DFT results

crystal, case, functional, remark, result
"AlCl3 adsorbed on Cl-terminated Si(111), with one Cl on each top Si atom", "undissociated, 0.87 molecules/nm²", rev-vdW-DF2//r2SCAN+rVV10, "not checked against measurements; counts from the monomer, though the vapour can be largely dimers", E_ads (negative for stable adsorption) -0.32 eV
"ZrCp2Cl2 adsorbed on hydroxylated α-Al2O3(0001), with 15.3 bridging OH per nm²", "undissociated, 0.73 molecules/nm²", r2SCAN+rVV10, not checked against measurements, E_ads (negative for stable adsorption) -1.02 eV
AlBr3_ads on molybdenum (111), -, optB88-vdW//rev-vdW-DF2, "the same calculation in rev-vdW-DF2 missed its lab check; some starts fell apart, so it may be short-lived", "adsorption energy (negative values indicate binding) -4.10 eV; E_f [reference phases: Al(s), HBr(g), H2(g)] -7.36 eV"
"TiCl4 adsorbed on AlN(0001), with three F for every four top Al atoms", "coverage 1.00 per nm², intact", HSE06-D3//r2SCAN+rVV10, not checked against measurements; the slab has an unscreened polarization field; a bond of the surface opens, E_ads (negative for stable adsorption) -2.93 eV
"SiH(NMe2)3 adsorbed on hydroxylated bixbyite Y2O3(111), with 3.1 bridging OH per nm²", "undissociated, 0.52 molecules/nm²", HSE06-D3//r2SCAN+rVV10, not checked against measurements, E_ads (negative for stable adsorption) -1.51 eV
N2 adsorbed on the Co/Si-terminated CoSi(100) surface, -, RPBE//rev-vdW-DF2, the same calculation in rev-vdW-DF2 missed its lab check, adsorption energy (negative values indicate binding) -0.60 eV; formation energy ΔEf with respect to gaseous NH3 and H2 1.01 eV
CO2 on α-cristobalite SiO2 (101) with 4.9 CH3 groups bonded to Si per square nanometre, "undissociated, 0.61 molecules/nm²", HSE06-D3//r2SCAN+rVV10, "not checked against measurements; at best metastable, as a reacted form is lower in r2SCAN+rVV10", E_ads (negative for stable adsorption) -0.22 eV
Si(nPr)Cl3 adsorbed on bare α-MoO3(010), "coverage 0.77 per nm², intact", ωB97M-V//r2SCAN+rVV10, not checked against measurements, E_ads (negative for stable adsorption) -0.45 eV
"atomic F adsorbed on bare CoSi2(111), ending in a Si-Co-Si trilayer", coverage 0.91 per nm², RPBE, not checked against measurements, E_ads (negative for stable adsorption) -4.66 eV; Ead referenced to 0.5 F2 -3.67 eV
adsorbed SiI4 on Si-terminated Mo5Si3(110), -, optB88-vdW//rev-vdW-DF2, the same calculation in rev-vdW-DF2 missed its lab check, "adsorption energy (negative values indicate binding) -2.67 eV; formation energy E_f with respect to gaseous HI, SiH4 and H2 -5.41 eV"
H2S on clean TiN(100), "undissociated, 0.86 molecules/nm²", RPBE, the same calculation in r2SCAN+rVV10 missed its lab check; the program warned about an electronic state, E_ads (negative for stable adsorption) -0.08 eV
benzotriazole adsorbed on bare Rh(111), "undissociated, 1.01 molecules/nm²", rev-vdW-DF2, the same calculation in r2SCAN+rVV10 missed its lab check, E_ads (negative for stable adsorption) -2.59 eV
AlCl3 adsorbed on amorphous InGaZnO4 with 6.9 OH per nm², "coverage 0.86 per nm², intact", RPBE-D3//r2SCAN+rVV10, "not checked against measurements; one small patch, and a learned potential made the glass; counts from the monomer, though the vapour can be largely dimers; the surface is metastable, as it has a lower form; a bond of the surface opens", E_ads (negative for stable adsorption) -2.30 eV
"H2 adsorbed on the NiSi (010) facet terminated by nickel and silicon (b axis shortest, c axis longest)", -, RPBE//rev-vdW-DF2, the same calculation in rev-vdW-DF2 missed its lab check, adsorption energy (negative values indicate binding) 0.11 eV
"Ru(EtCp)2 adsorbed on Ru(0001), with a quarter layer of O in hcp hollows (2×2)", "undissociated, 0.99 molecules/nm²", rev-vdW-DF2, not checked against measurements, E_ads (negative for stable adsorption) -1.27 eV
"GaEt3 adsorbed on fluorinated monoclinic HfO2(001), with 7.6 bridging F per nm²", "undissociated, 0.95 molecules/nm²", HSE06-D3//r2SCAN+rVV10, "not checked against measurements; one of several forms of this termination; the surface is metastable, as it has a lower form", E_ads (negative for stable adsorption) -1.49 eV
atomic fluorine adsorbed on the Al-terminated (100) surface of RuAl with 5.6 preadsorbed CH3 per nm², slab cell with a surface area of 1.07 nm², rev-vdW-DF2, this method missed its lab check on clean surfaces, adsorption energy (negative values indicate binding) -5.54 eV; shift in adsorption energy vs. the clean surface (positive if weaker) 0.39 eV
"tricarbonyl(1,3-cyclohexadiene)ruthenium adsorbed on hydroxylated anatase TiO2(001), with 4.7 terminal OH per nm²", "undissociated, 0.78 molecules/nm²", rev-vdW-DF2//r2SCAN+rVV10, not checked against measurements; the real surface's reconstruction is left out, E_ads (negative for stable adsorption) -0.64 eV
InCl3 on the bare p(2×2)-reconstructed Ge(100) surface with buckled dimers, "undissociated, 0.78 molecules/nm²", rev-vdW-DF2//r2SCAN+rVV10, "the same calculation in r2SCAN+rVV10 missed its lab check; partly dissociated, with a bond stretched by over 18%; counts from the monomer, though the vapour can be largely dimers; at best metastable, as a reacted form is lower in r2SCAN+rVV10", E_ads (negative for stable adsorption) -2.44 eV
"surface-bound CHCCCH on IrSi (011) in the b < a < c axis setting, Si-terminated", -, optB88-vdW//rev-vdW-DF2, the same calculation in rev-vdW-DF2 missed its lab check, adsorption energy (negative values indicate binding) -2.81 eV; formation energy ΔEf with respect to gaseous CH4 and H2 5.90 eV
"NH3 adsorbed on GaAs(100)-(2×2), ending in As-S pairs", "undissociated, 0.78 molecules/nm²", r2SCAN+rVV10, not checked against measurements, E_ads (negative for stable adsorption) -0.53 eV
"HBr adsorption on Si0.5Ge0.5(100), each dimer OH-terminated at Si and H-terminated at Ge, in an alternating (zigzag) arrangement along the row", "undissociated, 0.82 molecules/nm²", ωB97M-V//r2SCAN+rVV10, not checked against measurements; one random arrangement of the alloy, E_ads (negative for stable adsorption) -0.40 eV
CH3_ads on nickel (111), -, rev-vdW-DF2, this method missed its lab check, adsorption energy (negative values indicate binding) -2.19 eV; formation energy ΔEf with respect to gaseous CH4 and H2 0.27 eV
"SiMe3(NEt2) adsorbed on 4H-SiC(0001), with one OH on each top Si atom", "undissociated, 1.02 molecules/nm²", r2SCAN+rVV10, not checked against measurements; an idealized termination, E_ads (negative for stable adsorption) -0.61 eV
Al(CH3)Cl2 adsorbed on the Al/Rh-terminated RhAl(110) surface, -, RPBE//rev-vdW-DF2, "the same calculation in rev-vdW-DF2 missed its lab check; some starts fell apart, so it may be short-lived", "adsorption energy (negative values indicate binding) -0.76 eV; formation energy taking Al(s), CH4(g), HCl(g) and H2(g) as the reference states -2.18 eV"
"HNMe2 adsorbed on GaN(0001), with OH on three in four of the top Ga atoms and H2O on the rest", "undissociated, 0.95 molecules/nm²", ωB97M-V//r2SCAN+rVV10, "not checked against measurements; the slab has an unscreened polarization field; the surface is metastable, as it has a lower form; at best metastable, as a reacted form is lower in r2SCAN+rVV10", E_ads (negative for stable adsorption) -0.65 eV
"ZnEt2 adsorbed on fluorinated bixbyite In2O3(111), with 3.4 bridging F per nm²", "undissociated, 0.56 molecules/nm²", r2SCAN+rVV10, "not checked against measurements; at best metastable, as a reacted form is lower in r2SCAN+rVV10; a bond of the surface opens", E_ads (negative for stable adsorption) -1.34 eV
F2 adsorbed on a free monolayer of MoS2, "coverage 0.72 per nm², intact", r2SCAN+rVV10, "not checked against measurements; at best metastable, as a reacted form is lower in r2SCAN+rVV10", E_ads (negative for stable adsorption) -0.12 eV
CH3COOH adsorbed on bare Al(111), "undissociated, 0.91 molecules/nm²", rev-vdW-DF2, the same calculation in r2SCAN+rVV10 missed its lab check, E_ads (negative for stable adsorption) -0.93 eV
"Zr(NEtMe)4 adsorbed on fluorinated monoclinic ZrO2(-111), with 18.0 F per nm²", "undissociated, 0.75 molecules/nm²", ωB97M-V//r2SCAN+rVV10, "not checked against measurements; the surface is metastable, as it has a lower form; a bond of the surface opens", E_ads (negative for stable adsorption) -2.21 eV
"SiH3(NMe2) adsorbed on hydroxylated rutile SnO2(110), with 4.7 terminal OH and 4.7 bridging OH per nm²", "undissociated, 0.78 molecules/nm²", r2SCAN+rVV10, not checked against measurements; depends on the slab's thickness, E_ads (negative for stable adsorption) -0.66 eV
"pyridine adsorbed on hydroxylated wurtzite ZnO(0001), with 5.6 bridging OH per nm²", "coverage 0.92 per nm², intact", HSE06-D3//r2SCAN+rVV10, not checked against measurements; the slab has an unscreened polarization field; a bond of the surface opens, E_ads (negative for stable adsorption) -0.87 eV